First-principles data

- KSn2Ta3O10 (No. 123): r2SCAN (remark: or more) electron effective mass in the heaviest direction 50 m₀, largest principal effective mass of holes 50 m₀
- LaFe3O6 (No. 12): r2SCAN+U (remark: or more) electron effective mass in the heaviest direction 50 m₀, largest principal effective mass of holes 50 m₀
- KLaSnSe3 (No. 62): a calculation of effective masses (r2SCAN on HSE06's structure, without spin-orbit coupling) (remark: or more) electron effective mass in the heaviest direction 50 m₀
- WSeS (No. 187): r2SCAN (remark: or more) electron effective mass in the heaviest direction 50 m₀
- ZnW2O5Cl4 (I-4m2): r2SCAN+D4 (remark: or more) electron effective mass in the heaviest direction 50 m₀
- InZrS3Cl (No. 11): r2SCAN+rVV10 (remark: or more) electron effective mass in the heaviest direction 50 m₀
- BaZrN2 (No. 129): r2SCAN (remark: or more) electron effective mass in the heaviest direction 50 m₀
- Ag2ZrBr6 (No. 148): r2SCAN+D4 (remark: or more) electron effective mass in the heaviest direction 50 m₀